Calculated properties

Compound & Symmetry & Case & Functional & Remark & Log10 of the solubility in Ar atoms per host atom (100 °C) & Log10 of the solubility in Ar atoms per host atom (400 °C) & Log10 of the solubility in Ar atoms per host atom (800 °C) \\
\hline
Cu & Fm-3m & Ar trapped at a vacancy, vacancies in equilibrium, under 1 bar of Ar, if no compound forms & PBEsol on rescaled r2SCAN geometries & not checked against measurements & -86.0 & -50.5 & -34.0 \\
ruthenium monoaluminide & Pm-3m, cubic & point defect Ar_i, argon pressure of 1 bar, provided no compound is formed & r2SCAN meta-GGA & not checked against measurements; the small cell strains the interstitial, raising its energy & -163.8 & -93.6 & -61.0 \\
molybdenum & Im-3m, cubic & vacancy-trapped argon, p(Ar) = 1 bar, vacancies in thermal equilibrium, compound formation neglected & r2SCAN meta-GGA & not checked against measurements & -121.0 & -69.8 & -46.0 \\
elemental rhodium & Fm-3m, cubic & vacancy-trapped argon, p(Ar) = 1 bar, vacancies in thermal equilibrium, compound formation neglected & r2SCAN meta-GGA & not checked against measurements & -102.1 & -59.4 & -39.6 \\